{"formula": "Pb2HfSnO6", "sg": "R3m", "xc": "DFT (PBEsol)", "volume [Å³/atom]": 14}
{"formula": "BiNaF₂Br₂", "sg": "P4mm", "xc": "SevenNet-l3i5 (machine-learned potential)", "remark": "without LO-TO splitting", "highest zone-center phonon frequency [cm-1]": 263}
{"formula": "tetragonal perovskite BTO", "measured": "smallest direct gap = 3.05 eV (tetragonal, single crystal, 298 K, from k^2 extrapolation, optical absorption edge)", "xc": "DFT-LDA", "computed smallest direct gap [eV]": 2.014}
{"formula": "manganese dioxide", "sg": "P4₂nm", "xc": "LAK", "net magnetic moment [μB/atom]": 0.0}
{"formula": "Fe₅Mn", "sg": "P2/m", "case": "-1% biaxial strain in the (010) plane", "xc": "DFT (PBEsol)", "lattice constant a [Å]": 2.377, "lattice constant b [Å]": 3.971, "lattice constant c [Å]": 6.762, "density [g/cm³]": 8.695, "mean distance to the nearest neighbour [Å]": 2.375, "shortest distance from Mn to its first shell of neighbours [Å]": 2.377}
{"formula": "TiTaSiGe", "sg": "Pmm2", "xc": "DFT (r2SCAN)", "density of states within about 0.2 eV of the Fermi level [states/eV per atom]": 0.482}
{"formula": "ZnMgSi₂O₆", "sg": "R3", "xc": "SevenNet-l3i5 (machine-learned potential)", "shear modulus (Hill average) [GPa]": 91.54, "Young's modulus (Hill average) [GPa]": 235.9, "elastic constant C11 [GPa]": 398.0, "elastic constant C12 [GPa]": 151.3, "elastic constant C13 [GPa]": 73.94, "elastic constant C33 [GPa]": 309.0}
{"formula": "GeSi₂C₂Sn", "sg": "Imm2", "xc": "DFT-LDA", "density of states within about 0.2 eV of the Fermi level [states/eV per atom]": 0.245}